crystal; system; theory; remark; O K-edge onset energy (σ = 0.25 Mb) [eV]; centre of gravity of the oxygen K-edge X-ray absorption spectrum over 528–548 eV [eV]; X-ray energy at which the O K-edge absorption has its only peak [eV]
non-crystalline InGaZnO4 formed by cooling at 270 kelvin per picosecond; "O atom (neighbours Ga at 1.92 Å (which has 4 O), Zn at 2.03 Å (4 O), Zn at 2.07 Å (3 O), In at 2.12 Å (5 O); 2.48 Å from the defect) at an O vacancy (charge 0; the missing O was bonded to 2 In and 1 Zn; nearest metals Zn at 1.7 Å, In at 1.9 Å, In at 2.4 Å, Zn at 2.9 Å and Zn at 3.1 Å), 1 eV line broadening, absolute energy scale set by the measured peak of ZnO"; r2SCAN with half a core hole; "such values missed their lab check; a learned potential made the glass"; 531.70; 538.47; 538.0